Within HSE06 with r2SCAN's spin-orbit shift, a bilayer with WSeS on top of HfS2 is found to have a computed band gap Eg of HfS2 of 2.007 eV and a computed band gap Eg of WSeS of 1.904 eV.

Within r2SCAN+rVV10, P2/c InTaO4(11-1) on C2/c SrSiO3(10-1) is found to have a work of separation W_sep of 1.18 J/m2, a d_min (film–substrate) of 1.99 Å and an interface dipole Δ of 0.98 eV.

bilayer LuPS4 was studied in r2SCAN+rVV10, where its out-of-plane interlayer stiffness equals 38.4 GPa/nm, its interfacial shear stiffness equals 14.0 GPa/nm and its vdW gap between facing atomic planes equals 1.716 Å.

Within DFT-r2SCAN, crystalline Mo3ZrC4 on amorphous Al2O3 (remark: a learned potential made the glass) is found to have a Φm,vac (separated metal slab) of 3.690 eV and an unrelaxed Wad of 1.206 J/m2.

Within DFT-r2SCAN, amorphous Al0.5Zr0.5O1.5N0.17 on 4H-SiC (remark: a learned potential made the glass) is found to have a mass density of the insulator of 4.317 g/cc and an ion-clamped dielectric constant of the insulator of 3.955.

P42/mnm SnO2(110) with a R-3m AgScO2(01-12) overlayer was studied in r2SCAN+rVV10, where its work of separation W_sep equals 1.82 J/m2, its d_min (film–substrate) equals 2.06 Å and its interface dipole Δ equals -2.29 eV.

Within r2SCAN+rVV10, CuAu(101)/Ni2Si(210) is found to have a work of separation W_sep of 2.88 J/m2, a work of adhesion (capped at twice the metal surface energy) of 2.81 J/m2 and an equilibrium interface separation deq of 1.84 Å.

Within r2SCAN+rVV10 with HSE06 band edges, Fm-3m RaF2(110) on P31c Si3N4(10-10) is found to have a VBO (RaF2 relative to Si3N4) of -6.55 eV and a CBO (RaF2 relative to Si3N4) of -4.89 eV.

P21/c Pd7Se2(001) with a Pnma Cr3C2(001) overlayer was studied in r2SCAN+rVV10, where its work of separation W_sep equals 3.68 J/m2, its d_min (film–substrate) equals 2.17 Å and its CPD equals -0.17 eV.

HfN in contact with AlGaN2(0001) was studied in DFT-r2SCAN, where its interfacial energy γ equals 0.13 J/m2.

HfNi2Ga in contact with ZnO(0001) was studied in r2SCAN with HSE06 band edges (remark: this method failed its lab check), where its electron injection barrier equals -0.91 eV and its hole injection barrier equals 3.41 eV.

Within r2SCAN+rVV10, P-3m1 La2O3(0001) with a R-3m Sb(0001) overlayer is found to have a d_min (film–substrate) of 3.19 Å and an interface dipole Δ of 0.35 eV.

PtSi in contact with Si(110), with segregated Sc was studied in DFT-r2SCAN, where its interfacial energy γ equals 0.17 J/m2.

Within r2SCAN with HSE06 band edges, crystalline NbTiC2 on amorphous ZrO2 with 2 O/nm² between them (remark: a learned potential made the glass; doubtful) is found to have a hole injection barrier of 2.589 eV.

F-43m GaN(110) with a P63/mmc Tm(0001) overlayer was studied in r2SCAN+rVV10, where its d_min (film–substrate) equals 2.12 Å and its interface dipole Δ equals -1.37 eV.

Within DFT-r2SCAN, NiPt on amorphous Al2O3 (remark: a learned potential made the glass) is found to have a Φm,vac (separated metal slab) of 4.752 eV and an unrelaxed Wad of 1.580 J/m2.